First-principles data

Ge2Si (space group P21) by LDA (remark: doubtful: it includes the strain energy of another functional's geometry) => ΔH$_f$ 0.1 eV atom⁻¹